First-principles data

* low-density a-InGaZnO₄ (ρ = 5.24 g/cm³), H atom (of a hydroxyl; nearest O at 0.984 and 2.06 Å; its O has Ga at 1.96 Å (which has 4 O), Zn at 2.04 Å (5 O), In at 2.52 Å (6 O)) at interstitial H (charge +1; as a hydroxyl; nearest metals Ga at 2.4 Å, Zn at 2.5 Å, In at 2.9 Å, Zn at 2.9 Å and Zn at 3.0 Å): HSE06 on r²SCAN geometries (remark: such values missed their lab check, which had only other elements; a learned potential made the glass; includes a lasting rearrangement of the glass) C_Q (e²qQ/h) of ²H 0.240 MHz, η (EFG) 0.04